Calculated properties

[rev-vdW-DF2 on r²SCAN+rVV10 geometries] one tantalum atom on an unsupported 1H-MoS2 monolayer with two neighbouring columns of sulfur removed (remark: not checked against measurements; leaving the opening costs more; a lower state that displaces an atom of the sheet isn't counted): penetration barrier through the sheet from the most stable site = 1.84 eV
[r²SCAN+rVV10] one Pd atom on unsupported monolayer 1H-MoS2 with a 21.8° tilt boundary of pentagon-heptagon pairs, S-S bonded (remark: not checked against measurements; assumes that the spin changes freely; leaving the opening costs more): penetration barrier through the sheet from the most stable site = 1.24 eV
[HSE06+rVV10 on r²SCAN+rVV10 geometries] single V atom on freestanding InSe monolayer with one Se vacancy in the top Se layer (remark: not checked against measurements; leaving the opening costs more): penetration barrier through the sheet from the most stable site = 1.63 eV
[RPBE on r²SCAN+rVV10 geometries] single tantalum adatom on suspended monolayer TiS2 (1T polytype) without defects (remark: not checked against measurements; a lower state that displaces an atom of the sheet isn't counted): penetration barrier through the sheet from the most stable site = 1.72 eV